Calculated properties

We ran HSE06 on orthorhombic Bi(CO3)F (space group Amm2) and found that its theoretical band gap is 5.58 eV.